First-principles data

formula, system, theory, remark, result
Si3Ge (P-4m2) with Se on 6.25% of the Ge sites (7.5×10²⁰ cm⁻³), "ordered alloy, periodic array of neutral dopants, at the undoped r2SCAN lattice, no spin-orbit coupling", LAK on r²SCAN geometries, not checked against measurements; its carriers are neither clearly free nor bound, conduction valley energy at k = 0.33·Z (from Γ) relative to the CBM in the undoped host 0.156 eV
lead-doped Si3Ge (P-4m2) with [Pb_Ge] = 1.5×10²¹ cm⁻³ (12.5% of that sublattice), "ordered alloy, periodic dopants in charge state q = 0, undoped lattice parameters from r2SCAN, w/o SOC", HSE06 on r²SCAN geometries, not checked against measurements, conduction valley energy at k = 0.33·Z (from Γ) relative to the CBM in the undoped host 0.180 eV; change on doping in the energy of the conduction valley at 0.33 of the way from Γ to Z relative to the band edge 0.101 eV